DD-PBE0 on HSE06 geometries run on beta-Si3N4 [P63/m], interstitial Fe, charge +1, spin 3/2, about S6 symmetry, nucleus: Si with 4 N at 1.72 to 1.76 Å, 3.47 Å from the atom with the most spin, mean of 6 alike finished: net spin on the atom (in its Voronoi cell) = 0.001 electrons
HSE06 run on monoclinic hafnium oxide [P21/c], Nb replacing Hf (Nb_Hf), charge -1, spin 1, about C1 symmetry, nucleus: Hf with 7 O at 2.05 to 2.26 Å, 3.39 Å from the atom with the most spin finished: net spin on the atom (in its Voronoi cell) = 0.009 electrons, net d spin on the atom (in its PAW sphere) = 0.007 electrons